DFT results

When Ta2VTe6 (tantalum vanadium telluride) (C2/m) is calculated with r2SCAN+rVV10, the modulus of elasticity in shear is 18.2 GPa, the Young's modulus (Y) is 45.3 GPa, the Poisson's coefficient ν is 0.24, the calculated density is 7.76 g/cm3, the bulk modulus (K) is 27.8 GPa and the universal elastic anisotropy (AU) is 2.0.